First-principles data

MACE-MPA-0 (machine-learned potential) run on Ti2V3Pd (space group R-3m), constrained to the Ti2V3Ni lattice finished: wavenumber of the lowest-lying optical phonon at the Brillouin zone centre (negative if imaginary) = 114.8 cm^-1